Computed values

gaseous (CF3CO)2O, name: trifluoroacetic anhydride | ωB97M-V//ωB97X-D3(BJ) | oxygen 2p content of the orbital vacated by vertical electron removal: 76 % | fluorine 2p content of the orbital vacated by vertical electron removal: 10 % | carbon 2p content of the orbital vacated by vertical electron removal: 8 % | carbon 2s content of the orbital vacated by vertical electron removal: 4 % | root-mean-square orbital radius r_rms of the electron removed by vertical ionization: 2.0 Å
gaseous SO2(OH), name: hydroxodioxosulfur | ωB97M-V//ωB97X-D3(BJ) | oxygen 2p content of the orbital vacated by vertical electron removal: 57 % | sulfur 3p content of the orbital vacated by vertical electron removal: 19 % | sulfur 3s content of the orbital vacated by vertical electron removal: 16 % | hole-orbital weight outside the occupied free-atom shells (vertical ionization): 8 % | root-mean-square orbital radius r_rms of the electron removed by vertical ionization: 1.5 Å
gaseous YOBr, name: bromooxoyttrium | ωB97M-V//ωB97X-D3(BJ) | oxygen 2p content of the orbital vacated by vertical electron removal: 72 % | bromine 4p content of the orbital vacated by vertical electron removal: 14 % | hole-orbital weight outside the occupied free-atom shells (vertical ionization): 6 % | root-mean-square orbital radius r_rms of the electron removed by vertical ionization: 1.7 Å
gaseous TaF5(thf), name: pentafluoro(tetrahydrofuran)tantalum | ωB97M-V//ωB97X-D3(BJ) | oxygen 2p content of the orbital vacated by vertical electron removal: 58 % | hydrogen 1s content of the orbital vacated by vertical electron removal: 22 % | carbon 2p content of the orbital vacated by vertical electron removal: 15 % | root-mean-square orbital radius r_rms of the electron removed by vertical ionization: 1.6 Å